bare Cu(111) versus amorphous SiO2 with 4.1 OH per nm², initial uptake of (cyclopentadienyl)tris(dimethylamido)hafnium after the inhibitor bis(dimethylamino)dimethylsilane (100 Pa; a full layer wherever it stays), precursor at 10 Pa by transition-state theory on optB88-vdW//r²SCAN+rVV10 (no better than guessing on published processes) (remark: r2SCAN+rVV10 missed its lab check on sticking probabilities; first steps on ideal surfaces, not a film's selectivity; one patch of a glass that a learned potential made; the slab has a lower form; this approach missed its lab check on selectivity; uptake on Cu(111) may be too high; uptake on SiO2 is rough) → orders of magnitude by which uptake on Cu(111) is faster than on SiO₂ at 150 °C 6.4, orders of magnitude by which uptake on Cu(111) is faster than on SiO₂ at 250 °C 6.3, orders of magnitude by which uptake on Cu(111) is faster than on SiO₂ at 350 °C 5.8
AlH(CH₃)_ads → Al(CH₃)_ads + H_ads on aluminum-terminated theta-phase CuAl₂(001) by harmonic transition-state theory on RPBE//rev-vdW-DF2 (remark: the surface itself rearranges) → log10 k_f(200 °C) in s⁻¹ 9.2, log10 k_f(300 °C) in s⁻¹ 10.0, log10 k_f(400 °C) in s⁻¹ 10.6, log₁₀(k_−1/s⁻¹), reverse step, per site with θ = 1 for each reacting adsorbate, T = 300 °C 12.1
a free-standing (011) film of 8 cation layers cut from monoclinic (P21/c) HfO2, bare by one-shot HSE06 on r²SCAN+rVV10 orbitals and geometries (remark: not checked against measurements; the k-mesh can miss a band edge) → χ (bulk CBM, two-surface average) 1.35 eV
amorphous In-Ga-Zn-O (In:Ga:Zn = 5:1:6), In atom (neighbours O at 2.04, 2.08, 2.12, 2.20 and 2.24 Å; nearest metal In at 3.02 Å; 3.03 Å from the defect) at interstitial H (charge 0; as H on metal; nearest metals Zn at 1.7 Å, Zn at 1.7 Å, In at 3.0 Å, Ga at 3.3 Å and Zn at 3.7 Å) by r2SCAN (remark: a learned potential made the glass; the structure isn't a minimum in HSE06; this method's Ga and In couplings were 30 to 70% too small in two measured radicals; the isotropic part lacks core polarization; this form is never the stable one in HSE06) → A_iso(¹¹⁵In) -37.8 MHz, ¹¹⁵In hyperfine coupling tensor principal component (smallest in magnitude) -37.3 MHz, ¹¹⁵In hyperfine interaction along the principal axis of second-strongest coupling -37.6 MHz, principal value of A(¹¹⁵In) with the largest magnitude -38.4 MHz